First-principles data

Crystal & Space group & System & Method & Remark & Surface formation energy [J m-2] \\
\hline
Os$_2$Re$_2$ZrY(112) surface & #36 & - & DFT (r2SCAN) & - & 2.59 \\
V$_2$Mg$_4$O$_9$(0001) surface & #165 & - & DFT (r2SCAN) & - & 0.98 \\
Cs2CaMgF6 & Pm-3m & (210) surface & r2SCAN+rVV10 & - & 0.74 \\
La2Bi4Al3Ir3O18 & P-3 & (01-12) surface & DFT (r2SCAN) & - & 1.23 \\
Hf$_3$Ba$_8$Sb$_4$O$_{24}$(100) surface & #221 & - & DFT (r2SCAN) & - & 1.08 \\
ordered Hg$_{0.8}$Cd$_{0.2}$Te(11$\bar{2}$2) surface & #156 & - & r2SCAN+rVV10 & - & 0.29 \\
SnMg$_7$Ag$_{16}$Ge$_8$Se$_{32}$(210) surface & #81 & - & DFT (r2SCAN) & - & 0.42 \\
ordered Zr$_{1.5}$Ti$_{1.5}$Mo$_2$Te$_{1.5}$Se$_{3.5}$S$_5$(0001) surface & #143 & - & DFT (r2SCAN) & - & 0.03 \\
YPdPt2 & P4/mmm & (110) surface & DFT (LDA) & - & 2.10 \\
Heusler Pd2TiSn & Fm-3m & (331) surface & DFT (r2SCAN) & - & 1.41 \\
VCuTl$_2$Se$_4$(013) surface & #70 & - & r2SCAN+rVV10 & - & 0.28 \\
V$_2$SiO$_4$(100) surface & #227 & - & r2SCAN+U & - & 1.77 \\
HfZnMgO$_4$(210) surface & #91 & - & DFT (r2SCAN) & - & 1.49 \\
Mo$_3$Sb(211) surface & #223 & - & DFT (PBEsol) & - & 2.08 \\
In$_2$K$_2$GeSe$_6$(010) surface & #9 & - & r2SCAN+rVV10 & perhaps lowered by a distortion & 0.35 \\
Be$_2$SiO$_4$ (beryllium silicate) & #122 & (110) slab & DFT (r2SCAN) & - & 1.14 \\
Cu6Hg3As4S12 & R3 & (11-20) surface & DFT (r2SCAN) & - & 0.30 \\
CaP$_2$O$_6$N$_2$H$_6$(10$\bar{1}$) surface & #14 & - & r2SCAN+rVV10 & - & 0.77 \\
Pt$_3$Ni$_5$W$_4$(001) surface & #3 & NSP calculation & DFT (r2SCAN) & - & 2.38 \\
WTa$_3$Si$_2$(131) surface & #42 & - & DFT (r2SCAN) & - & 2.66 \\
Ga$_2$Zr(110) surface & #65 & - & DFT (r2SCAN) & - & 1.59 \\
MgZnAs4 & F222 & (313) surface & DFT (r2SCAN) & may be polar & 0.63 \\
RhSe2 & Pnma & (001) surface & DFT (r2SCAN) & - & 0.57 \\
ordered Hg$_{0.5}$Zn$_{0.5}$SiAs$_2$(110) surface & #82 & - & r2SCAN+rVV10 & - & 0.77 \\
TiNb2N4 & P63/mmc & (0001) surface & DFT (r2SCAN) & - & 1.29 \\
KTi6C4O4 & P21/m & (001) surface & DFT (r2SCAN) & - & 0.48 \\
Bi$_2$Si$_2$O$_7$(110) surface & #12 & - & DFT (r2SCAN) & - & 0.63 \\
ZnCu$_2$GeTe$_2$S$_2$(01$\bar{1}$) surface & #1 & - & r2SCAN+rVV10 & - & 0.55 \\
InPd$_8$B(10$\bar{1}$1) surface & #156 & - & DFT (PBEsol) & - & 1.59 \\
Al$_{13}$Fe$_3$(10$\bar{1}$0) surface & #161 & NSP calculation & DFT (r2SCAN) & - & 1.46 \\
LaScSe3 & Pnma & (101) surface & r2SCAN+rVV10 & - & 0.78 \\
Cu$_3$AgI$_4$(110) surface & #31 & - & DFT (r2SCAN) & - & 0.12 \\